Computed values

compound & space group & case & functional & remark & result \\
\hline
Si0.5Ge0.5(100)-(2×1), with one H on each dimer atom, then modified (added HCl: 1.6 per nm²) & - & recoil ejection of GeH2 from the surface, kick along the outward normal to the group GeH2 as a whole, which has 1 Ge-Ge and 1 Ge-Si bonds to the surface and whose Ge lies 1.82 Å below the highest atom, 1.22 nm² cell at 0 K, one trajectory after a recoil of 5.786 eV & r2SCAN molecular dynamics & - & kinetic energy of the GeH2 centre-of-mass motion normal to the surface after 13.99 fs 4.97 eV; kinetic energy of the GeH2 centre-of-mass motion normal to the surface after 29.39 fs 3.43 eV; kinetic energy of the GeH2 centre-of-mass motion normal to the surface after 49.17 fs 1.85 eV; kinetic energy of the GeH2 centre-of-mass motion normal to the surface after 76.61 fs 0.79 eV; kinetic energy of the GeH2 centre-of-mass motion normal to the surface after 117.66 fs 0.44 eV; kinetic energy of the GeH2 centre-of-mass motion normal to the surface after 166.52 fs 0.34 eV \\
bare amorphous InGaZnO4 & - & reacted trisilylamine (split into H8NSi3 (on O and Zn) and H (on Ga)), coverage 0.86 per nm² & r2SCAN on r2SCAN+rVV10 geometries & one small patch, and a learned potential made the glass; other products may be lower & ΔVL on adsorption with respect to the adsorbate-free substrate -0.83 eV \\
β-Ga2O3 & C2/m & Au on Ga's site, octahedral Ga site, charge +2, no free-carrier scattering, 1e20 defects/cm³, 300 K, relaxation-time approximation & HSE06 (partly with r2SCAN force constants) + T-matrix and Boltzmann transport & the same calculation in r2SCAN missed its lab check on dopants that give free carriers; the defect's scattering is probably a little low & frequency below which phonons contribute 50% of κ_L 2.1 THz; phonon mean free path at 50% cumulative thermal conductivity 72 nm \\
amorphous oxide with a metal composition of In:Ga:Zn = 5:1:3 & - & O atom (bonded to 1 Ga and 2 Zn; 3.02 Å from the defect) at an O vacancy holding one H (charge +1; as H on metal; the missing O was bonded to 1 Ga and 2 Zn; nearest metals Ga at 1.9 Å, Zn at 2.0 Å, Zn at 2.3 Å, In at 3.0 Å and Ga at 3.4 Å) & DFT-r2SCAN & such values missed their lab check; a learned potential made the glass & ¹⁷O quadrupolar coupling constant C_Q 5.45 MHz; asymmetry parameter of the nuclear quadrupole interaction 0.40 \\